First-principles data

Within DFT-r2SCAN, C on O's site with added F near the interface of amorphous SiO2 on amorphous InGaZnO4 (model 2) (6.6 Å into the amorphous InGaZnO4 from interface 1) (remark: one site in one model; the glass itself may hold the carrier; includes a wider rearrangement of the stack; an unsure charge correction; the same calculation in HSE06 missed its lab check) is found to have a Fermi level above the amorphous InGaZnO₄ VBM at which charge states +5 and +3 have equal formation energy of 1.45 eV.